Computed values

crystal & space group & functional & remark & result \\
\hline
tetragonal plutonium ditelluride & P4/nmm, no. 129 & PBEsol & - & near-Fermi-level density of states (DOS, window half-width ≈ 0.4 eV) 2.213 states/eV per atom; spin polarisation near the Fermi level 92.44 %; maximum spin magnetic moment on a single atom 5.022 Bohr magnetons \\
monoclinic SSe4Sn5 & C2/m, no. 12 & HLE16 & doubtful & directionally averaged hole effective mass (harmonic mean) 0.092 m_e \\